Simulation summary

O vacancy with added 2 F near the interface of SiO2 on Si(001) (model 3), 0.3 Å from interface 1 on the Si side by hybrid DFT (HSE06) (remark: one site in one model; includes a wider rearrangement of the stack; not checked against measurements) -> binding energy (positive if bound) relative to 2 separate atoms of interstitial F 8.1 Å into the Si (Fermi level at the VBM of Si) 2.90 eV, binding energy (positive if bound) relative to 2 separate atoms of interstitial F 8.1 Å into the Si (Fermi level at mid-gap of Si) 4.03 eV, binding energy (positive if bound) relative to 2 separate atoms of interstitial F 8.1 Å into the Si (Fermi level at the CBM of Si) 4.27 eV